NiPtGe2 (Pmn21, No. 31) | r2SCAN meta-GGA | field gradient Vzz (Ni) -1.92 ×10²¹ V/m² | field gradient's asymmetry (Ni) 0.32 | quadrupole coupling size (Ni) 7.53 MHz | highest NQR line (Ni) 3.83 MHz
C10H12ClNO (P-1, No. 2) | r2SCAN+rVV10 | field gradient Vzz (O) -14.6 ×10²¹ V/m² | field gradient's asymmetry (O) 0.36 | quadrupole coupling size (O) 9.06 MHz | highest NQR line (O) 2.65 MHz | field gradient Vzz (N) -7.15 ×10²¹ V/m² | field gradient's asymmetry (N) 0.38
Ta4SiC2 (Cmcm) | r2SCAN meta-GGA | field gradient Vzz (Si) 1.93 ×10²¹ V/m² | field gradient's asymmetry (Si) 0.70 | field gradient Vzz (C) -0.95 ×10²¹ V/m² | field gradient's asymmetry (C) 0.24
Mn4Co8Ga3Al (R-3m) | r2SCAN meta-GGA | field gradient Vzz (Al) 0.50 ×10²¹ V/m² | field gradient's asymmetry (Al) 0.00 | quadrupole coupling size (Al) 1.78 MHz | highest NQR line (Al) 0.533 MHz
Cs2TlAcBr6 (P21/c, No. 14) | r2SCAN+rVV10 | field gradient Vzz (Ac) 5.37 ×10²¹ V/m² | field gradient's asymmetry (Ac) 0.36
La3Pd2Au3 (Cmcm) | r2SCAN meta-GGA | field gradient Vzz (Pd) -10.7 ×10²¹ V/m² | field gradient's asymmetry (Pd) 0.97 | quadrupole coupling size (Pd) 171 MHz | highest NQR line (Pd) 45.5 MHz
Fe6RhPd (Cmmm, No. 65) | r2SCAN meta-GGA | field gradient Vzz (Rh) 5.57 ×10²¹ V/m² | field gradient's asymmetry (Rh) 0.05 | field gradient Vzz (Pd) 1.63 ×10²¹ V/m² | field gradient's asymmetry (Pd) 0.26 | quadrupole coupling size (Pd) 26.0 MHz | highest NQR line (Pd) 7.69 MHz
C2H5F6N2Sb (P21/c, No. 14) | r2SCAN+rVV10 | field gradient Vzz (Sb) -0.88 ×10²¹ V/m² | field gradient's asymmetry (Sb) 0.83 | quadrupole coupling size (Sb) 11.6 MHz | highest NQR line (Sb) 3.15 MHz